Calculated properties

Compound & Case & Theory & r(W–Cl) for the bond being broken [Å] & Order of the breaking tungsten-chlorine bond from Mayer analysis & r(H–O) for the bond being broken [Å] & Order of the breaking hydrogen-oxygen bond from Mayer analysis & Distance between the W and O atoms of the bond being made [Å] & Mayer bond order (MBO) of the W–O bond being formed \\
\hline
gas-phase TS for protolytic formation of WO2(CH3O)Cl from WO2Cl2 and CH3OH with release of HCl & on the singlet potential energy surface & ωB97X-D3(BJ) & 2.74 & 0.39 & 1.32 & 0.28 & 1.98 & 0.75 \\